Calculated properties

[PBEsol] MgZn5O6 [P2], neutral Zn monovacancy (VZn) (site 2 of 3), supercell size: 24 atoms, reference: pure elements (remark: doubtful: it relaxed to a cell whose proportions differ from the given one's by over 8%): E_f = 5.6 eV
[r²SCAN+D3(BJ)] Cs4RuO4 [I4/m], (100) face, t_film = 12.8 Å (remark: not the ground state): maximum local spin moment = 1.142 Bohr magnetons
[PBEsol] CaRuRhC2 [I-4m2]: mean atomic volume = 14 Å3/atom
[PET-OMat-S (machine-learned potential)] Ba2LiAg3Ge4 [P-4m2]: mean atomic volume = 24 Å3/atom
[PBEsol] Ga4AlP3Sb2 [Cm]: G_VRH = 41.25 GPa, modulus of elasticity (Hill average) = 103.2 GPa, Poisson's ratio from the Hill-averaged bulk and shear moduli = 0.251, empirical Vickers hardness estimate = 6.228 GPa, longitudinal sound speed in the polycrystalline material = 5.195 km/s
[r2SCAN] SrEuAg2Cu2Ge4 [C222]: net magnetization = 0.7 μ_B/atom
[r2SCAN] ordered Cd0.8Hg0.2Te [I-4m2], (100) face, t_film = 4.6 Å: E_surf = 0.2 J/m²
[PBEsol] Mn3Co4Al [I4/mmm]: electronic density of states near the Fermi level (within about 0.4 eV) = 0.675 states/eV per atom, spin polarisation near the Fermi level = 77.77 %, maximum local spin moment = 2.789 Bohr magnetons
[PBEsol] CaSb2F12, sheet: valence band maximum below the vacuum level = 10.7 eV
[HSE06] PdNiP [P4/nmm], (100) surface, 3.6 Å film: electronic density of states near the Fermi level (within about 0.2 eV) = 0.439 states/eV per atom
[PBEsol] tin(IV) oxide [P42/nmc]: C11 = 271.3 GPa, C12 = 251.0 GPa, C13 = 75.41 GPa, C33 = 205.9 GPa, C44 = -19.33 GPa
[MACE-MPA-0 (machine-learned potential)] Ti8Pd2CoCu [C2/m]: G_VRH = 51.29 GPa, modulus of elasticity (Hill average) = 138.1 GPa, highest zone-center phonon frequency of the computed cell = 308.6 1/cm, E_mix (ref. Ti4PdCu and Ti4PdCo, both Cmmm) = 6.558 meV per atom, Poisson's ratio from the Hill-averaged bulk and shear moduli = 0.346, longitudinal sound speed in the polycrystalline material = 5.827 km/s